First-principles data

MACE-MPA-0 (machine-learned potential) predicts that orthorhombic Ru8Ir4AlTaTi2 [Fmm2, orthorhombic] has a cell volume per atom of 14.6 Å3/atom. DFT (PBEsol) gives orthorhombic intermetallic Ba2IrNiCd4 [Amm2, orthorhombic] a cell volume per atom of 24.3 Å3/atom.